Calculated properties

* α-aluminum oxide (R-3c), oxygen-site vacancy complexed with a lanthanum dopant on an aluminum site, charge +1, spin 1/2, about C1 symmetry, nucleus: O with 4 Al at 1.85 to 1.98 Å, 1.95 Å from the atom with the most spin: r2SCAN on HSE06 geometries (remark: in a test radical the isotropic part was over 25% off the all-electron value) ¹⁷O isotropic hyperfine coupling constant -55.6 MHz, anisotropic ¹⁷O hyperfine coupling constant b (A∥ = a + 2b) -7.84 MHz
* gaseous Ir(PH2)F5: PBE0-D3(BJ)//ωB97X-D3(BJ) (remark: spin-contaminated; a ground state's spin is unsure; a species has a lower, rearranged form; strong spin-orbit coupling is left out) energy of the quartet relative to the doublet 0.7 kJ/mol